Simulation summary

crystal; space group; case; functional; result; observed
EuAl4; I4/mmm, No. 139; -; r²SCAN+U; paramagnetic Curie temperature θ_p 22 K; Curie-Weiss temperature = 13 K
zircon (ZrSiO4); -; complex formed by La on the Zr site and La on the Zr site; r²SCAN; "metastable transition level ε(0/−) measured from the VBM 0.10 eV; metastable transition level ε(−/2−) measured from the VBM 0.48 eV"; -